Simulation summary

At the r2SCAN+rVV10 on rescaled r2SCAN geometries level, oxygen interstitial migration in tungsten (No. 223) (remark: the same calculation in r2SCAN missed its lab check on diffusivities) shows a 3D migration energy barrier E<sub>m</sub> without zero-point correction of 1.22 eV and an energy barrier to diffusion in 3D with zero-point vibrational energy from r2SCAN of 1.20 eV.
At the ωB97M-V/C-PCM//B3LYP-D4 level, the aqueous cleavage of the Si-Si bond of Si(OH)-Si at a corner of a ten-atom cage cut from silicon and capped with H, as on a (111) face (a cluster model of silicon) by HF (3 additional explicit water molecules, 1 M etchant, associative mechanism) (remark: this method missed its lab check; in ωB97M-V/SMD it lies below a neighboring minimum, so is no barrier from that side) shows a ΔG<sub>TS1</sub> vs. isolated reactants (Si–F bond making plus 2 H transfers, T = 25 °C) of 70.4 kJ/mol.
At the RPBE//r2SCAN+rVV10 level, the reaction N-H* + TiCl4 → N-TiCl3* + HCl (first ligand exchange) on AlN(10-10), with one NH2 on each top Al and one H on each top N (0.93 nm² cell) (remark: not checked against measurements) shows an adsorption energy before reaction (negative if bound) of 0.03 eV.
At the r²SCAN level, oxygen vacancy in amorphous indium–gallium–zinc oxide (In:Ga:Zn atomic ratio 3:1:2) (mean across sites) (remark: a learned potential made the glass; not checked against measurements; the RPA puts such levels lower in energy; leaves out sites that trap nothing, so probably too deep for the whole film; some of its traps are shallow in r2SCAN, and may ionise in a larger cell) shows an E<sub>CBM</sub> - E(2+/0) of -0.50 eV, a CTL (+2/0) depth from the CBM, including any downhill hop at each charge of -0.66 eV and an ε(+2/0) referenced downward from E<sub>CBM</sub>, both charge states constrained to one site of -0.35 eV.
According to rev-vdW-DF2, OH* on Co(0001) (remark: this method missed its lab check) has a formation energy referenced to gas-phase H<sub>2</sub>O and H<sub>2</sub> of -0.57 eV.
At the r²SCAN level, an O atom (bonded to 2 In and 2 Ga; 3.39 Å from the defect) at an O vacancy (charge 0; the missing O was bonded to 2 In and 1 Ga; nearest metals In at 1.5 Å, In at 1.8 Å, Ga at 1.9 Å, Ga at 3.5 Å and In at 3.6 Å) in amorphous In-Ga oxide (In:Ga = 2:1) (remark: such values missed their lab check; a learned potential made the glass; the sign means little, as η is near 1) shows a nuclear quadrupole coupling constant C_Q of ¹⁷O of -2.99 MHz and an electric-field-gradient (EFG) asymmetry η of 0.92.
According to rev-vdW-DF2, Al/Sc-terminated Al<sub>3</sub>Sc(111) with one outermost Al atom replaced by Zr (remark: this method missed its lab check on pure metals) has a reaction energy ΔE for host + Zr(s) → Zr-substituted host + Al(s) of 0.87 eV and a ΔE<sub>seg</sub> (this site minus the equivalent site at 4.9 Å depth) of -0.22 eV.
At the GGA-PBEsol level, randomly distributed Nb vacancies in niobium trialuminide (No. 139) (tetragonal D022, Nb-site defect fraction 12%, equivalent to 3.1 in every 100 lattice sites) shows a density of 4.31 g/cm³ and a relative volume difference from the pristine crystal with the same number of sites (uncertain by 0.5 percentage points or more) of -0.4 %.
At the TASK on r2SCAN+rVV10 geometries level, a wurtzite Al<sub>0.86</sub>Sc<sub>0.14</sub>N(0001) capacitor with short-circuited Mo(111) electrodes (t = 8 cation layers, ordered zigzag chains of minority cations, bcc Mo strained to film, monodomain, abrupt interfaces) (remark: not checked against measurements; the electrode is strained by up to 5.8%) shows an internal electric field along the film normal (positive along the polarization) of -1.6 MV/cm.
At the r2SCAN+rVV10//rev-vdW-DF2 level, the reaction cyclo[CCH2CH2CHCHCH2CHCH]* → cyclo[CCCH2CH2CHCHCH2CH]* + H* on Rh(211) (remark: not checked against measurements; the slab's lower magnetic state isn't used) shows a reaction energy E<sub>rxn</sub>, non-interacting separate adsorbates of -0.33 eV.
According to BEEF-vdW on rev-vdW-DF2 geometries, an ordered monolayer of the sulfonic acid C8H18O3S (R-SO3H → RSO3* + ½ H2, R = octyl) on clean Ru(0001) (packing density 3.97 molecules/nm², 1 per supercell) (remark: not checked against measurements) has a reaction energy per molecule relative to the uncoated surface and gas-phase molecules (negative = favorable) of -1.85 eV and a bare-substrate work function of 5.23 eV.
According to ωB97M-V//r2SCAN+rVV10, HfCl<sub>4</sub> on GaAs(110) with every top Ga capped by one OH and every top As capped by one H (coverage 0.74 per nm², reacted: split into HfCl3 (on O) and Cl (on Ga), 1 Hf-Cl bond opened) (remark: not checked against measurements; the surface is metastable, as it has a lower form; other products may be lower) has an adsorption energy of the reacted state relative to the gas-phase molecule (negative if exothermic) of -2.26 eV.
At the r2SCAN+rVV10 level, monoclinic ZrO<sub>2</sub> (P21/c) alloyed with Sr and Ta at 3.12% and 6.25% of the metal sites, respectively (zero pressure, one Zr<sub>29</sub>Ta<sub>2</sub>SrO<sub>64</sub> SQS) shows an average Bader charge of Ta of 3.04 e, an average Bader charge of Zr of 2.68 e, an average Bader charge of Sr of 1.58 e and an average Bader charge of O of -1.33 e.
At the HSE level, an O vacancy near the interface of amorphous Al2O3 on bixbyite In2O3(001) (1.9 Å into the amorphous Al2O3 from interface 1, at a site bonded to 3 Al) (remark: one site in one model; one charge is only metastable; includes a wider rearrangement of the stack; not converged with the cell's size; a lower structure may be missing; this method missed its lab check) shows an ε(+2/0) − E<sub>VBM</sub> of bixbyite In<sub>2</sub>O<sub>3</sub> of 4.36 eV, a transition level below conduction band of bixbyite In2O3 (+2/0) of -1.76 eV, a trap energy E<sub>T</sub> − E<sub>V</sub> for the +2/0 transition, with respect to the a-Al<sub>2</sub>O<sub>3</sub> valence band of 4.46 eV and a trap level (+2/0) below E<sub>C</sub> of a-Al<sub>2</sub>O<sub>3</sub> of 0.98 eV.
According to r2SCAN with HSE06 band edges, a gallium atom occupying a hafnium lattice site (Ga<sub>Hf</sub>) in hafnon (hafnium silicate) (remark: a charge may not be stable; the host's gap may be too narrow; the carriers probably lie mostly on the host's atoms; this method missed its lab check) has an E(-/2-) - E<sub>VBM</sub> of 6.21 eV and an E<sub>CBM</sub> - E(-/2-) of 1.04 eV.
At the rev-vdW-DF2//r2SCAN+rVV10 level, bis(ethylcyclopentadienyl)ruthenium adsorbed on a full inhibitor layer of butylphosphonic acid (bound by BuPO3H2 + OH* → PC4H10O3* + H2O; 3.3 per nm²), less one molecule per cell, on a-HfO<sub>2</sub> (6.7 OH/nm²) (in-plane cell area 1.19 nm²) (remark: not checked against measurements; one patch of a glass that a learned potential made) shows a molecular adsorption energy (negative if bound) of -1.17 eV.
According to binary-encounter-Bethe (BEB) theory on Hartree-Fock orbitals with an ωB97M-V threshold, gaseous SnH2(PMe3) (name: dihydrido(trimethylphosphine)tin) (remark: not checked against measurements) has an electron-impact total ionization cross section (TICS) at 8 eV of 0.317 Å², an electron-impact total ionization cross section (TICS) at 10 eV of 1.32 Å², an electron-impact total ionization cross section (TICS) at 12 eV of 2.76 Å², an electron-impact total ionization cross section (TICS) at 15 eV of 4.82 Å², an electron-impact total ionization cross section (TICS) at 20 eV of 8.69 Å² and an electron-impact total ionization cross section (TICS) at 30 eV of 13.9 Å².
According to B2GP-PLYP-D3(BJ)//ωB97X-D3(BJ), the gas-phase dissociative electron attachment e⁻ + GeMe2(NMe2) → GeMe2 + NMe2⁻ (remark: not checked against measurements; a structure keeps a stray imaginary mode) has a reaction threshold energy from thermochemistry at 0 K of 1.63 eV.
At the optB88-vdW//rev-vdW-DF2 level, Mo(NH)Cl<sub>3</sub> adsorbed on the Mo/N-terminated (001) surface of β-Mo<sub>2</sub>N (remark: the same calculation in rev-vdW-DF2 missed its lab check; the program warned about an electronic state) shows a formation energy (reference phases: Mo(s), HCl(g), NH<sub>3</sub>(g), H<sub>2</sub>(g)) of -5.76 eV.
According to LAK on r2SCAN+rVV10 geometries, 2H-MoS2 (P63/mmc) with Ta on 4.17% of the Mo sites (7.7×10²⁰ cm⁻³) (bulk layered crystal, periodic array of neutral dopants, at the undoped r2SCAN+rVV10 lattice, no spin-orbit coupling) (remark: the same calculation in HSE06 missed its lab check) has a c-axis optical mass m*<sub>opt</sub> (undoped host, rigid bands, same hole concentration) of 1.05 m0 and a m<sub>opt</sub>,⊥c of the pristine host under rigid-band hole doping to the same carrier concentration of 0.781 m0.
According to r2SCAN+rVV10//rev-vdW-DF2, CH<sub>2</sub>CHCCH* dissociation to CH<sub>2</sub>CHCC* + H* at the (321) surface of molybdenum (remark: the same calculation in rev-vdW-DF2 missed its lab check) has a transition-state energy relative to the adsorbed reactant of 0.87 eV and an apparent activation energy relative to the gas-phase reactant of -4.60 eV.
According to B2GP-PLYP-D3(BJ)//ωB97X-D3(BJ), gaseous MoOCl⁺ (triplet, cation of: chlorooxomolybdenum) (remark: the singlet is spin-contaminated, so the true gap is probably about twice this) has an electronic energy of the singlet state with respect to the triplet state of 0.26 eV.
According to ωB97X-D3(BJ), the homogeneous gas reaction in which AlH(CH<sub>3</sub>)<sub>2</sub> and AlI<sub>3</sub> swap ligands to yield AlH(CH<sub>3</sub>)I and Al(CH<sub>3</sub>)I<sub>2</sub> has a reaction entropy ΔS<sub>r</sub> (298 K, 1 bar) of 24.1 J/(mol K) and a vibrational zero-point term in Δ<sub>r</sub>H of 1.6 kJ/mol.
According to PBE0-D3(BJ)//ωB97X-D3(BJ), the gas-phase dissociative ionization e⁻ + AlMe(CF3) → Al(CF3) + CH3⁺ + 2 e⁻ (remark: not checked against measurements) has a reaction threshold energy from thermochemistry at 0 K of 11.95 eV.